DFT results

We ran r2SCAN ΔSCF on r2SCAN+rVV10 geometries on an S atom (in F3S; bonded to 3 F, and to O of the surface) of reacted SF4 (split into F3S (on O and Zr) and F (on Zr)) on clean (-111) face of ZrO2 in the monoclinic phase (adsorbed at a surface density of 0.75 × 10¹⁴ per cm²) (remark: not checked against measurements; other products may be lower) and found that its initial-state S 2p3/2 chemical shift referenced to S bonded to 4 F atoms in the free SF4 molecule is -0.72 eV.